MgSeTeZn (R3m) was studied in PET-MAD-S 1.6 (machine-learned potential), where its min. optical phonon freq. at Γ (imag. as negative) equals 48.53 cm⁻¹.